Computed values

Crystal, Symmetry, Case, Functional, Remark, Energy of formation [eV]
Sn₂WMo₂S₁₀, #1, "W_Mo⁰ center, 30-atom cell, μi = μi(pure element)", r²SCAN, doubtful: it includes the strain energy of another functional's geometry, 0.20
MgZr₃Pd₁₂, #123, "Mg_Pd⁰ center (site 3 of 5), 32-atom cell, μi = μi(pure element)", r²SCAN-L, doubtful: it includes the strain energy of another functional's geometry, 0.98
OsCl4, Cmmm, "neutral Cl vacancy (1-fold site), 30-atom cell, Os-rich", r²SCAN-L, doubtful: it includes the strain energy of another functional's geometry, 1.40
TiMo₃Te₈, #25, "Ti_Mo⁰ center (site 2 of 3), 24-atom cell, μi = μi(pure element)", r²SCAN+rVV10+SOC, doubtful: it includes the strain energy of another functional's geometry, -0.68
Ba₃Ga₄Si₂, #12, "Va_Ga⁰ center (next to 1 Ga and 2 Si), 27-atom cell, μi = μi(pure element)", HSE06, doubtful: it includes the strain energy of another functional's geometry, 1.92
LaRhAl₄Si₂, #123, "Va_Rh⁰ center, 32-atom cell, μi = μi(pure element)", optB88-vdW, doubtful: it includes the strain energy of another functional's geometry, 4.10
Y4Ir4Ga, C2/m, "neutral Ga-on-Ir antisite (9-fold site), 27-atom cell, from the pure elements", PBEsol, -, 0.06
NaO2Br, P21/c, "neutral Br vacancy, 32-atom cell, from the pure elements", LDA, doubtful: it includes the strain energy of another functional's geometry, 1.42
Ga₄Al₄N₅As₃, #8, "Va_Ga⁰ center (next to 2 N), 32-atom cell, μi = μi(pure element)", mBEEF, doubtful: it includes the strain energy of another functional's geometry, 0.76
Cd₂SeTe, #25, "Va_Te⁰ center (site 1 of 3), 24-atom cell, μi = μi(pure element)", rVV10, doubtful: it includes the strain energy of another functional's geometry, 1.84
Hg4Zn3Te7, Cm, "neutral Te vacancy (site 2 of 7), 42-atom cell, from the pure elements", r²SCAN-L, doubtful: it includes the strain energy of another functional's geometry, 1.39
Cd₂OS, #62, "Va_Cd⁰ center (4-fold site), 32-atom cell, μi = μi(pure element)", HSE06, doubtful: it includes the strain energy of another functional's geometry, 4.74
Mg2Cd2S3Te, Cmmm, "neutral S vacancy (next to 4 Cd and 2 Mg), 32-atom cell, from the pure elements", PBEsol, -, 2.56
Sn₃Ge₃Si₂, #160, "Va_Si⁰ center (site 2 of 2), 32-atom cell, μi = μi(pure element)", PET-OMAD-S (machine-learned potential), doubtful: a label or description may not fit the structure that was computed, 0.80
SrMgCu₁₀, #47, "Cuᵢ⁰ center, 24-atom cell, μi = μi(pure element)", PBEsol, doubtful: a reported test of magnetic order or of stability may not show what is said of it, 0.15
LaCu₂BiO₂Te₂, #99, "Te_Cu⁰ center, 32-atom cell, μi = μi(pure element)", HSE06, doubtful: it includes the strain energy of another functional's geometry, 2.49